Calculated properties

| formula | symmetry | case | theory | remark | result |
|---|---|---|---|---|---|
| hydroxylated monoclinic HfO2(-111), with 2.3 terminal OH and 2.3 bridging OH per nm² | - | reaction O-H* + SiMe3(NHSiMe3) → O-SiMe3* + SiMe3(NH2) (first ligand exchange), 1.31 nm² cell | rev-vdW-DF2//r²SCAN+rVV10 | r2SCAN+rVV10 missed its lab check on barriers; a higher saddle may lie on the way; other bonds change too; the barrier may be largely the molecule's release from another site | apparent activation energy (TS relative to the separated reactants) -0.16 eV; activation energy of the reverse reaction starting from the adsorbed products 1.69 eV; overall kinetic barrier for reaction and desorption (largest cumulative climb between any state and a later one) 1.07 eV |
| elementary step N₂O* → NO* + N* on Cl-covered Ru(0001) with 5.9 preadsorbed Cl atoms per nm² | - | supercell area of 1.02 nm² | r²SCAN+rVV10//rev-vdW-DF2 | the same calculation in rev-vdW-DF2 missed its lab check on clean surfaces' barriers | activation barrier relative to the adsorbed reactant 0.22 eV; reverse reaction barrier with respect to separately adsorbed products 2.23 eV; transition-state energy relative to the gas-phase reactant -0.57 eV; ΔE_a,app (covered − clean), with gas-phase reference states 0.80 eV |
| a Si dangling bond (backed by two O and one Si) near the interface of SiO2 on Si(111) | - | 1.4 Å into the amorphous SiO2 from interface 1, total charge 0, reaction: Si-H + HF → Si-F + H2 | HISS | one path at one site in one model; an end point may not be fully relaxed; not checked against measurements | energy of the reaction's starting structure, taking the isolated uncharged passivated site plus HF in vacuum as zero 0.02 eV; saddle-point energy measured from the neutral passivated site and a gas-phase HF molecule at infinite separation 1.19 eV; reaction energy ΔE_r with non-interacting reactants and non-interacting products -1.36 eV |
| gaseous Hf(NH2)3 | - | name: triamidohafnium | G0W0@ωB97X-D3(BJ)//ωB97X-D3(BJ) | not checked against measurements | IE of occupied level 7, numbered from the top with degenerate levels merged 25.5 eV; IE of occupied level 8, numbered from the top with degenerate levels merged 39.4 eV |
| adsorbate-free Rh (111) facet | - | surface Rh atom (bonded to 9 Rh, and to N of the adsorbate; 0.1 Å above the adsorbate-free surface's top heavy atom) beside intact adsorbed tBuNH2, adsorbate coverage of 1.01 per nm² | r²SCAN+rVV10 | - | minimum Rh–Rh bond length 2.69 angstrom; upper end of the Rh–Rh bond-length range 2.75 angstrom; surface–adsorbate Rh–N bond length 2.14 angstrom |
| the gas-phase protolysis RuF5 + (CH3)3CNH2 → Ru((CH3)3CNH)F4 + HF | - | - | r²SCAN-D4//ωB97X-D3(BJ) | the same calculation in ωB97M-V missed its lab check on transition metals' reaction enthalpies | molar reaction enthalpy Δ_rH at T = 298 K -103.8 kJ mol⁻¹ |
| HfSiO₄ | I4₁/amd, no. 141 | Ti–H complex (Ti_Hf–Hᵢ), charge 0, spin 1/2, about C1 symmetry, nucleus: O with 1 Si at 1.61 Å, 1 Ti at 2.09 Å and 1 Hf at 2.21 Å, 2.09 Å from the atom with the most spin | r²SCAN on HSE06 geometries | in a test radical the isotropic part was over 25% off the all-electron value | a_iso(¹⁷O) 1.86 MHz; ¹⁷O dipolar hyperfine coupling T (A∥ = a_iso + 2T) -2.29 MHz |
| diamond cubic Si | Fd-3m | Ga on Si's site next to In on Si's site, net spin 0 μB at charge 0 and 1 μB at charge -1 | DD-r²SCAN | from an extrapolated curve; such barriers missed their lab check, and real ones can be far lower | classical activation energy for electron capture at charge 0, from the CC diagram 0.11 eV |
| Cl-terminated Si₀.₅Ge₀.₅(100)-(2×1) (one Cl per dimer atom) | - | Al atom (in C2H6Al; bonded to 2 C, and to 2 Cl of the surface) of reacted AlMe3 (split into C2H6AlCl (with Cl from the slab, on Cl) and CH3 (on Si)), adsorbate coverage of 0.82 per nm² | PBEsol ΔSCF on r²SCAN+rVV10 geometries | its lab check passed, but had no case like this; one random arrangement of the alloy; its calibration, in a metal, may not carry over; other products may be lower | Al 2p3/2 BE (vs. E_vac of the adsorbate-free surface, one-point calibration to experiment) 78.77 eV |
| AlCl₃ on η2-CuAl(001) with mixed Al/Cu termination (cell axes ordered b < c < a) | - | - | r²SCAN+rVV10//rev-vdW-DF2 | the same calculation in rev-vdW-DF2 missed its lab check on binding energies | ΔG_ads (harmonic approximation, 200 °C, 10 Pa) -1.12 eV; ΔG_ads (harmonic approximation, 300 °C, 10 Pa) -0.87 eV; ΔG_ads (harmonic approximation, 400 °C, 10 Pa) -0.62 eV |
| gas-phase dissociative ionization e⁻ + PdF(hfac) → Pd(hfac) + F⁺ + 2 e⁻ | - | hfac: hexafluoroacetylacetonato | ωB97M-V//ωB97X-D3(BJ) | not checked against measurements | minimum energy thermochemically required for the reaction at 0 K 20.52 eV |
| diffusion of the interstitial C along the coincidence interface of Al3Sc(111) with N-terminated TiN(111) | - | lattices matched 1:4 by surface cells, in-plane rotation 0°, TiN lattice strained to fit by -3.4% and -3.4% | PBEsol | the same calculation in r2SCAN missed its lab check; an idealized interface | migration activation energy E_a,m parallel to [101̄] 1.14 eV; migration activation energy E_a,m parallel to [1̄21̄] 1.14 eV; lowest-direction migration energy relative to bulk -0.76 eV; migration barrier in the easiest direction minus the bulk's, plus the segregation energy -0.86 eV |